Calculated properties

bixbyite In2O3 (Ia-3, #206), C–Ga defect pair (C_O–Ga_In), charge +3, spin 1/2, on the In site with 6 O at a mean 2.19 Å, about C1 symmetry, nucleus: In with 5 O at 2.09 to 2.31 Å, 3.4 Å from the atom with the most spin by r²SCAN on HSE06 geometries (remark: probably depends on the cell's size; the isotropic part lacks core polarization) → ¹¹⁵In isotropic hyperfine constant 251 MHz, axial component of the ¹¹⁵In hyperfine tensor, (A∥ − a_iso)/2 0.90 MHz